Task: estimate the r2SCAN result for rhombohedral TlCrS₂ (space group R3m, rhombohedral).
Answer: other spins edge below the valence band top 0.08 eV and other spins edge above the conduction band bottom 0.25 eV

Q: What does r2SCAN+U give for triclinic TlPuSn₂Br₈ (space group P1̄, triclinic)?
A: The other spins edge below the valence band top is 0.23 eV and the other spins edge above the conduction band bottom is 1.31 eV.

Q: What does r2SCAN+U+rVV10 give for monoclinic Rb₂KCrBr₆ (space group P2₁/c, monoclinic)?
A: The other spins edge below the valence band top is 0.00 eV and the other spins edge above the conduction band bottom is 1.56 eV.

Task: estimate the r2SCAN+U result for monoclinic TiVO₄ (space group Cm, monoclinic).
Answer: other spins edge below the valence band top 1.56 eV and other spins edge above the conduction band bottom 0.41 eV

Task: estimate the r2SCAN+U result for monoclinic Tb₂ZnMnO₆ (space group P2₁/c, monoclinic).
Answer: other spins edge below the valence band top 0.04 eV and other spins edge above the conduction band bottom 0.96 eV

Q: What does r2SCAN+U+rVV10 give for triclinic NaCrGe₂Cl₈ (space group P1̄, triclinic)?
A: The other spins edge below the valence band top is 0.01 eV and the other spins edge above the conduction band bottom is 1.12 eV.

Task: estimate the r2SCAN+U result for TlPuWO6 (space group Imma).
Answer: other spins edge below the valence band top 0.34 eV and other spins edge above the conduction band bottom 0.63 eV

Q: What does r2SCAN+rVV10 give for monoclinic C₁₄H₁₂CoN₄O₅ (space group C2/m, monoclinic)?
A: The other spins edge below the valence band top is 0.35 eV and the other spins edge above the conduction band bottom is 0.01 eV.

Task: estimate the r2SCAN+U+rVV10 result for (NH4)2Cu2P6O18·8H2O (space group P-1).
Answer: other spins edge below the valence band top 0.35 eV and other spins edge above the conduction band bottom 2.49 eV

Q: What does r2SCAN+rVV10 give for triclinic C₂H₄CuN₈O₂ (space group P1̄, triclinic)?
A: The other spins edge below the valence band top is 0.40 eV and the other spins edge above the conduction band bottom is 2.38 eV.

Q: What does r2SCAN+U give for tetragonal Mg₃₀CrVO₃₂ (space group P4/mmm, tetragonal)?
A: The other spins edge below the valence band top is 0.92 eV and the other spins edge above the conduction band bottom is 0.21 eV.

Q: What does r2SCAN give for triclinic Al₈Ta₆O₂₇F (space group P1, triclinic)?
A: The other spins edge below the valence band top is 0.04 eV and the other spins edge above the conduction band bottom is 4.35 eV.

Task: estimate the r2SCAN+U result for tetragonal Sr₂NiSbO₆ (space group I4/m, tetragonal).
Answer: other spins edge below the valence band top 0.23 eV and other spins edge above the conduction band bottom 1.35 eV

Task: estimate the r2SCAN+U result for tetragonal Ag₅CuF₈ (space group I4̄, tetragonal).
Answer: other spins edge below the valence band top 0.29 eV and other spins edge above the conduction band bottom 0.92 eV

Task: estimate the r2SCAN+U result for trigonal TlHgPuBr₆ (space group P3̄1c, trigonal).
Answer: other spins edge below the valence band top 0.36 eV and other spins edge above the conduction band bottom 0.12 eV

Task: estimate the r2SCAN+U result for monoclinic Sr₂NiF₇ (space group P2₁/c, monoclinic).
Answer: other spins edge below the valence band top 0.58 eV and other spins edge above the conduction band bottom 1.48 eV

Q: What does r2SCAN+U give for cubic Fr₂LiCeCl₆ (space group Fm3̄m, cubic)?
A: The other spins edge below the valence band top is 2.08 eV and the other spins edge above the conduction band bottom is 0.86 eV.

Q: What does r2SCAN give for Gd3Si6N11 (space group P4bm)?
A: The other spins edge below the valence band top is 0.12 eV and the other spins edge above the conduction band bottom is 0.36 eV.

Task: estimate the r2SCAN+rVV10 result for orthorhombic Ba₂CdNpS₅ (space group Cmc2₁, orthorhombic).
Answer: other spins edge below the valence band top 0.34 eV and other spins edge above the conduction band bottom 0.79 eV

Task: estimate the r2SCAN result for monoclinic Eu₂YbNbO₆ (space group P2₁/c, monoclinic).
Answer: other spins edge below the valence band top 1.19 eV and other spins edge above the conduction band bottom 0.67 eV

Task: estimate the r2SCAN result for cubic Am₂Sn₂O₇ (space group Fd3̄m, cubic).
Answer: other spins edge below the valence band top 2.26 eV and other spins edge above the conduction band bottom 0.84 eV

Q: What does r2SCAN+rVV10 give for monoclinic CsPuSnSe₃ (space group P2₁/m, monoclinic)?
A: The other spins edge below the valence band top is 0.62 eV and the other spins edge above the conduction band bottom is 0.11 eV.

Q: What does r2SCAN+rVV10 give for monoclinic C₁₀H₆Br₂Cl₂CuF₂N₂ (space group P2₁/c, monoclinic)?
A: The other spins edge below the valence band top is 0.66 eV and the other spins edge above the conduction band bottom is 1.12 eV.

Q: What does r2SCAN+U give for monoclinic Bi₂MgVO₆ (space group P2₁/c, monoclinic)?
A: The other spins edge below the valence band top is 0.76 eV and the other spins edge above the conduction band bottom is 0.67 eV.

Q: What does r2SCAN+U give for triclinic Li₅Cu(PO₄)(P₂O₇) (space group P1̄, triclinic)?
A: The other spins edge below the valence band top is 0.05 eV and the other spins edge above the conduction band bottom is 3.06 eV.

Q: What does r2SCAN+U give for LiMn2O2(PO4)2 (space group P1)?
A: The other spins edge below the valence band top is 0.19 eV and the other spins edge above the conduction band bottom is 1.62 eV.

Q: What does r2SCAN give for trigonal CuMgF₆ (space group P312, trigonal)?
A: The other spins edge below the valence band top is 0.27 eV and the other spins edge above the conduction band bottom is 0.60 eV.

Q: What does r2SCAN+U give for rhombohedral Ca₂AcUO₆ (space group R3, rhombohedral)?
A: The other spins edge below the valence band top is 1.29 eV and the other spins edge above the conduction band bottom is 0.21 eV.

Q: What does r2SCAN+rVV10 give for monoclinic NpGe₂F₈ (space group C2/m, monoclinic)?
A: The other spins edge below the valence band top is 0.18 eV and the other spins edge above the conduction band bottom is 0.71 eV.

Task: estimate the r2SCAN+rVV10 result for triclinic C₈H₂₂CeCl₃O₃ (space group P1̄, triclinic).
Answer: other spins edge below the valence band top 2.60 eV and other spins edge above the conduction band bottom 0.82 eV

Q: What does r2SCAN+U give for monoclinic NaNpCl₅ (space group C2/c, monoclinic)?
A: The other spins edge below the valence band top is 0.50 eV and the other spins edge above the conduction band bottom is 0.81 eV.

Task: estimate the r2SCAN+U result for LiMoF6 (space group C2/m).
Answer: other spins edge below the valence band top 2.97 eV and other spins edge above the conduction band bottom 0.54 eV